Calculated properties

Task: estimate the r²SCAN result for an In atom (with a share of the trapped electrons; neighbours O at 2.18, 2.19, 2.23 and 2.56 Å; nearest metal In at 2.95 Å; 1.73 Å from the defect) at an O vacancy holding one H (charge -1; as H on metal; the missing O was bonded to 2 In and 1 Ga; nearest metals In at 1.7 Å, In at 1.8 Å, In at 2.1 Å, In at 3.0 Å and In at 3.6 Å) in amorphous 4:1:1 indium-gallium-zinc oxide (remark: not checked against measurements; a learned potential made the glass; it may ionize in a larger cell; metals trap two of the electrons, and in HSE06 such forms are almost never as stable as charge +1; without the cell's charged background, about 0.2 eV higher per unit of positive charge; with the core hole its sign may differ).
Answer: initial-state In 1s binding energy relative to the average for indium in the defect-free film 0.45 eV and In 1s binding energy shift without final-state effects, relative to the same atom in the absence of the defect 0.20 eV

Q: What does r²SCAN give for an In atom (bonded to 5 O; 2.24 Å from the defect) at interstitial H (charge -1; as a hydroxyl; nearest metals In at 2.2 Å, In at 2.4 Å, In at 2.5 Å, In at 3.0 Å and In at 3.4 Å) in amorphous-phase In2O3 (remark: not checked against measurements; a learned potential made the glass; it may ionize in a larger cell; metals trap two of the electrons, and in HSE06 such forms are almost never as stable as charge +1; without the cell's charged background, about 0.2 eV higher per unit of positive charge; with the core hole its sign may differ)?
A: The initial-state In 1s binding energy relative to the average for indium in the defect-free film is 0.32 eV and the In 1s binding energy shift without final-state effects, relative to the same atom in the absence of the defect is 0.28 eV.

Task: estimate the r²SCAN result for an In atom (bonded to 5 O; 3.06 Å from the defect) at interstitial H (charge +1; as a hydroxyl; nearest metals In at 2.6 Å, Zn at 2.7 Å, In at 2.8 Å, Ga at 3.0 Å and In at 3.1 Å) in low-density a-InGaZnO4 (ρ = 5.53 g/cm³) (remark: not checked against measurements; a learned potential made the glass; without the cell's charged background, about 0.2 eV higher per unit of positive charge; with the core hole its sign may differ).
Answer: initial-state In 1s binding energy relative to the average for indium in the defect-free film 0.33 eV and In 1s binding energy shift without final-state effects, relative to the same atom in the absence of the defect 0.12 eV

Q: What does r²SCAN give for an In atom (with a share of the trapped electrons; neighbours O at 2.10, 2.13, 2.21 and 2.21 Å; nearest metal In at 3.11 Å; 4.67 Å from the defect) at interstitial H (charge -1; as a hydroxyl; nearest metals In at 2.5 Å, In at 2.5 Å, In at 2.8 Å, In at 3.0 Å and In at 3.1 Å) in amorphous In-Ga oxide (In:Ga = 3:1) (remark: not checked against measurements; a learned potential made the glass; it may ionize in a larger cell; metals trap two of the electrons, and in HSE06 such forms are almost never as stable as charge +1; includes a lasting rearrangement of the glass; without the cell's charged background, about 0.2 eV higher per unit of positive charge; with the core hole its sign may differ)?
A: The initial-state In 1s binding energy relative to the average for indium in the defect-free film is 0.42 eV and the In 1s binding energy shift without final-state effects, relative to the same atom in the absence of the defect is 0.36 eV.

Task: estimate the r²SCAN result for an In atom (bonded to 4 O; 2.94 Å from the defect) at interstitial H (charge +1; as a hydroxyl; nearest metals In at 2.5 Å, In at 2.7 Å, Zn at 2.7 Å, In at 2.9 Å and In at 3.1 Å) in amorphous 10:1:1 indium-gallium-zinc oxide (remark: not checked against measurements; a learned potential made the glass; without the cell's charged background, about 0.2 eV higher per unit of positive charge; with the core hole its sign may differ).
Answer: initial-state In 1s binding energy relative to the average for indium in the defect-free film 0.16 eV and In 1s binding energy shift without final-state effects, relative to the same atom in the absence of the defect 0.05 eV

Q: What does r²SCAN give for an In atom (bonded to 5 O; 2.59 Å from the defect) at an O vacancy (charge 0; the missing O was bonded to 3 In and 1 Zn; nearest metals Zn at 1.7 Å, In at 1.8 Å, In at 2.2 Å, In at 2.6 Å and Zn at 3.5 Å) in amorphous In-Ga-Zn oxide (In:Ga:Zn = 2:1:1) (remark: not checked against measurements; a learned potential made the glass; with the core hole its sign may differ)?
A: The initial-state In 1s binding energy relative to the average for indium in the defect-free film is 0.37 eV and the In 1s binding energy shift without final-state effects, relative to the same atom in the absence of the defect is 0.32 eV.

Task: estimate the r²SCAN result for an In atom (bonded to 5 O; 3.82 Å from the defect) at interstitial H (charge -1; as H on metal; nearest metals Ga at 1.6 Å, Ga at 2.4 Å, Zn at 2.5 Å, Zn at 3.0 Å and In at 3.5 Å) in amorphous 2:2:1 indium-gallium-zinc oxide (remark: not checked against measurements; a learned potential made the glass; usually not the lowest form at this charge; includes a lasting rearrangement of the glass; without the cell's charged background, about 0.2 eV higher per unit of positive charge; with the core hole its sign may differ).
Answer: initial-state In 1s binding energy relative to the average for indium in the defect-free film 0.27 eV and In 1s binding energy shift without final-state effects, relative to the same atom in the absence of the defect 0.00 eV

Q: What does r²SCAN give for an In atom (bonded to 6 O; to 5 O without the defect; 3.83 Å from the defect) at an O vacancy holding one H (charge -1; as H on metal; the missing O was bonded to 3 Ga and 1 Zn; nearest metals Ga at 2.0 Å, Ga at 2.2 Å, Ga at 2.4 Å, Zn at 2.4 Å and Ga at 3.0 Å) in amorphous 1:3:2 indium-gallium-zinc oxide (remark: not checked against measurements; a learned potential made the glass; it may ionize in a larger cell; metals trap two of the electrons, and in HSE06 such forms are almost never as stable as charge +1; includes a lasting rearrangement of the glass; without the cell's charged background, about 0.2 eV higher per unit of positive charge; with the core hole its sign may differ)?
A: The initial-state In 1s binding energy relative to the average for indium in the defect-free film is 0.41 eV and the In 1s binding energy shift without final-state effects, relative to the same atom in the absence of the defect is 0.09 eV.

Q: What does r²SCAN give for an In atom (bonded to 5 O; 2.73 Å from the defect) at interstitial H (charge +1; as a hydroxyl; nearest metals In at 2.5 Å, In at 2.7 Å, In at 2.7 Å, Zn at 2.8 Å and Zn at 2.9 Å) in a-In-Zn-O (cation ratio In:Zn = 1:1) (remark: not checked against measurements; a learned potential made the glass; includes a lasting rearrangement of the glass; without the cell's charged background, about 0.2 eV higher per unit of positive charge; with the core hole its sign may differ)?
A: The initial-state In 1s binding energy relative to the average for indium in the defect-free film is 0.04 eV and the In 1s binding energy shift without final-state effects, relative to the same atom in the absence of the defect is 0.22 eV.

Task: estimate the r²SCAN result for an In atom (bonded to 6 O; 3.97 Å from the defect) at an O vacancy (charge 0; the missing O was bonded to 3 Ga; nearest metals Ga at 1.4 Å, Ga at 1.5 Å, Ga at 2.3 Å, Ga at 2.7 Å and Ga at 3.4 Å) in a-In-Ga-O (cation ratio In:Ga = 1:5) (remark: not checked against measurements; a learned potential made the glass; includes a lasting rearrangement of the glass; with the core hole its sign may differ).
Answer: initial-state In 1s binding energy relative to the average for indium in the defect-free film -0.39 eV and In 1s binding energy shift without final-state effects, relative to the same atom in the absence of the defect 0.19 eV

Task: estimate the r²SCAN result for an In atom (bonded to 6 O; 3.83 Å from the defect) at an O vacancy holding two H (charge +2; as one H on metal and a hydroxyl; the missing O was bonded to 2 In, 1 Ga and 1 Zn; nearest metals Zn at 1.9 Å, In at 2.2 Å, Ga at 2.4 Å, In at 2.6 Å and Zn at 3.2 Å) in amorphous In-Ga-Zn oxide (In:Ga:Zn = 2:1:2) (remark: not checked against measurements; a learned potential made the glass; without the cell's charged background, about 0.2 eV higher per unit of positive charge; with the core hole its sign may differ).
Answer: initial-state In 1s binding energy relative to the average for indium in the defect-free film 0.08 eV and In 1s binding energy shift without final-state effects, relative to the same atom in the absence of the defect -0.01 eV

Task: estimate the r²SCAN result for an In atom (bonded to 6 O; 3.62 Å from the defect) at interstitial H (charge -1; as H on metal; nearest metals In at 1.9 Å, Ga at 2.4 Å, In at 2.6 Å, Ga at 2.9 Å and In at 3.0 Å) in amorphous In-Ga oxide (In:Ga = 2:1) (remark: not checked against measurements; a learned potential made the glass; usually not the lowest form at this charge; without the cell's charged background, about 0.2 eV higher per unit of positive charge; with the core hole its sign may differ).
Answer: initial-state In 1s binding energy relative to the average for indium in the defect-free film -0.39 eV and In 1s binding energy shift without final-state effects, relative to the same atom in the absence of the defect 0.00 eV

Q: What does r²SCAN give for an In atom (bonded to 6 O; 3.04 Å from the defect) at interstitial H (charge -1; as H on metal; nearest metals In at 1.8 Å, In at 2.6 Å, In at 2.7 Å, In at 3.0 Å and In at 3.1 Å) in amorphous In-Zn oxide (In:Zn = 5:1) (remark: not checked against measurements; a learned potential made the glass; usually not the lowest form at this charge; without the cell's charged background, about 0.2 eV higher per unit of positive charge; with the core hole its sign may differ)?
A: The initial-state In 1s binding energy relative to the average for indium in the defect-free film is 0.20 eV and the In 1s binding energy shift without final-state effects, relative to the same atom in the absence of the defect is -0.11 eV.

Q: What does r²SCAN give for an In atom (bonded to 6 O; 4.00 Å from the defect) at interstitial H (charge -1; as H on metal; nearest metals Ga at 1.7 Å, In at 2.0 Å, Ga at 3.3 Å, In at 3.3 Å and In at 3.4 Å) in a-In-Ga-O (cation ratio In:Ga = 1:1) (remark: not checked against measurements; a learned potential made the glass; usually not the lowest form at this charge; without the cell's charged background, about 0.2 eV higher per unit of positive charge; with the core hole its sign may differ)?
A: The initial-state In 1s binding energy relative to the average for indium in the defect-free film is 0.43 eV and the In 1s binding energy shift without final-state effects, relative to the same atom in the absence of the defect is -0.03 eV.

Q: What does r²SCAN give for an In atom (bonded to 5 O; 1.80 Å from the defect) at an O vacancy (charge +2; the missing O was bonded to 1 In and 2 Ga; nearest metals In at 1.8 Å, Ga at 1.9 Å, Ga at 2.2 Å, Ga at 3.5 Å and Zn at 3.7 Å) in amorphous 1:2:1 indium-gallium-zinc oxide (remark: not checked against measurements; a learned potential made the glass; includes a lasting rearrangement of the glass; without the cell's charged background, about 0.2 eV higher per unit of positive charge; with the core hole its sign may differ)?
A: The initial-state In 1s binding energy relative to the average for indium in the defect-free film is 0.07 eV and the In 1s binding energy shift without final-state effects, relative to the same atom in the absence of the defect is 0.02 eV.

Q: What does r²SCAN give for an In atom (bonded to 6 O; 3.64 Å from the defect) at an O vacancy holding one H (charge -1; as H on metal; the missing O was bonded to 2 In and 2 Zn; nearest metals In at 1.7 Å, Zn at 1.9 Å, Zn at 2.0 Å, Zn at 2.6 Å and Zn at 3.3 Å) in amorphous 1:1:2 indium-gallium-zinc oxide (remark: not checked against measurements; a learned potential made the glass; it may ionize in a larger cell; metals trap two of the electrons, and in HSE06 such forms are almost never as stable as charge +1; includes a lasting rearrangement of the glass; without the cell's charged background, about 0.2 eV higher per unit of positive charge; with the core hole its sign may differ)?
A: The initial-state In 1s binding energy relative to the average for indium in the defect-free film is -0.07 eV and the In 1s binding energy shift without final-state effects, relative to the same atom in the absence of the defect is 0.10 eV.